Computed values

- the gas-phase oxidative addition IrCl3 + N2H4 → Ir(NH2)2Cl3: ωB97X-D3(BJ) N-N distance (broken bond, in the product) 3.13 Å, N-N Mayer bond order (broken bond, in the product) 0.16, Ir-N distance (shorter new bond in the product) 1.81 Å, Ir-N Mayer bond order (shorter new bond in the product) 1.33, Ir-N distance (longer new bond in the product) 1.82 Å, Ir-N Mayer bond order (longer new bond in the product) 1.33